DFT results

cubic Ni2AuPb (Fm-3m)
functional: PW91
density of states within about 0.2 eV of the Fermi energy: 0.617 states/eV per atom
average band velocity magnitude at EF: 5.744 10⁵ m/s

NbWGeSi3 (Amm2), +1.2% biaxial strain in the (100) plane
functional: DFT (PBE)
density of states within about 0.2 eV of the Fermi energy: 0.270 states/eV per atom
strain-induced change in total energy: 6.064 meV atom⁻¹
mean in-plane normal stress in the tension-positive convention: 5.322 GPa

trigonal VNbCN (P3m1), -3% (0001) biaxial strain
functional: DFT-LDA
density of states within about 0.2 eV of the Fermi energy: 0.443 states/eV per atom
average band velocity magnitude at EF: 3.737 10⁵ m/s

hexagonal Th2PdAu3 (P-6m2)
functional: r²SCAN+rVV10
density of states within about 0.2 eV of the Fermi energy: 0.704 states/eV per atom

ZrVN2 (P-3m1), -3% biaxial strain in the (0001) plane
functional: DFT-LDA
density of states within about 0.2 eV of the Fermi energy: 0.604 states/eV per atom
average band velocity magnitude at EF: 3.581 10⁵ m/s

trigonal Pt3Se4Te2 (P3m1), -1% (0001) biaxial strain
functional: rev-vdW-DF2
density of states within about 0.2 eV of the Fermi energy: 0.347 states/eV per atom
strain-induced change in total energy: 2.249 meV atom⁻¹
mean in-plane normal stress in the tension-positive convention: -1.637 GPa

half-Heusler DyPtBi
functional: r2SCAN meta-GGA
density of states within about 0.2 eV of the Fermi energy: 2.522 states/eV per atom
average band velocity magnitude at EF: 0.492 10⁵ m/s
spin polarisation in the vicinity of the Fermi level: -94.50 %
max. atomic spin moment ms: 4.856 μB

tetragonal MnFe3Ni4 (I4/mmm), +1% [001] uniaxial strain
functional: DFT (PBE)
density of states within about 0.2 eV of the Fermi energy: 0.936 states/eV per atom
spin polarisation in the vicinity of the Fermi level: -22.15 %
max. atomic spin moment ms: 2.930 μB
strain-induced change in total energy: 0.672 meV atom⁻¹
σ_uniaxial (tensile > 0): 1.206 GPa